Computed values

| compound | symmetry | case | theory | remark | formation energy [eV] |
|---|---|---|---|---|---|
| Sc5Ga2Si (scandium gallium silicide) | Fmmm | neutral vacancy on the scandium sublattice (V_{Sc}) (11-fold site), 32-atom supercell, elemental reference states | HSE | doubtful: it includes the strain energy of another functional's geometry | 2.0 |
| HfZrSn2S8 (hafnium zirconium tin sulfide) | I-4m2 | neutral vacancy on the tin sublattice (V_{Sn}) (site 1 of 2), 24-atom supercell, elemental reference states | GGA-PBEsol | - | 3.2 |
| Mg3Pb5S7Se | Cm | neutral vacancy on the sulfur sublattice (V_{S}) (site 5 of 7), 48-atom supercell, elemental reference states | r²SCAN | - | 3.9 |
| Hf2TiSi2 (hafnium titanium silicide) | P4/mbm | neutral titanium-on-hafnium antisite defect (Ti_{Hf}), 30-atom supercell, elemental reference states | PET-OMat-S (machine-learned potential) | - | 0.2 |
| Br2ClIn2K | I4/mmm | neutral vacancy on the bromine sublattice (V_{Br}), 30-atom supercell, elemental reference states | r2SCAN+rVV10 | doubtful: it includes the strain energy of another functional's geometry | 3.2 |
| Pt2Ni12Si7 (platinum nickel silicide) | P-6 | neutral vacancy on the platinum sublattice (V_{Pt}) (site 1 of 2), 42-atom supercell, elemental reference states | MACE-MPA-0 (machine-learned potential) | - | 1.1 |
| KNa2ScI6 | R3 | neutral Na vacancy (site 1 of 2), 30-atom cell, from the pure elements | r²SCAN | - | 3.7 |
| intermetallic Au12CuIn3 | P4/mmm | neutral copper-on-indium antisite defect (Cu_{In}) (site 1 of 2), 32-atom supercell, elemental reference states | SevenNet-0 (machine-learned potential) | - | 0.6 |
| Cd2HgZn2S5 (cadmium mercury zinc sulfide) | Cm | neutral vacancy on the zinc sublattice (V_{Zn}) (site 2 of 2), 30-atom supercell, elemental reference states | r2SCAN+rVV10 | - | 4.5 |
| intermetallic RhCo2Ni3Al6 | P4/mmm | neutral vacancy on the nickel sublattice (V_{Ni}) (site 1 of 2), 48-atom supercell, elemental reference states | BEEF-vdW | doubtful: it includes the strain energy of another functional's geometry | 1.2 |
| Sr3Pd4Sb4 (strontium palladium antimonide) | Pmmm | neutral antimony-on-palladium antisite defect (Sb_{Pd}) (site 2 of 3), 33-atom supercell, elemental reference states | PET-OMat-S (machine-learned potential) | - | 1.3 |
| orthorhombic perovskite potassium niobium oxide | - | neutral carbon interstitial (C_{i}), 30-atom supercell, elemental reference states | GGA-PBEsol | - | 4.8 |